At the rev-vdW-DF2 level, the reaction Ru(cymene)(tmm)* → Ru(cyclo[C(CH(CH3)2)CHCHC(CH2)CHCH])(tmm)* + H* on Ru(0001) precovered with 10.1 H per nm² (1.59 nm² cell, cymene: p-cymene, tmm: trimethylenemethane) (remark: the search may have missed a lower arrangement of the layer) shows a dTS(C-H), breaking bond of 1.44 Å, an imaginary frequency of the transition state (magnitude, rigid slab) of 883 cm-1, a Q_ads^TS (Bader, net) of -0.09 e and a zero-point vibrational energy correction to the forward reaction barrier of -0.13 eV.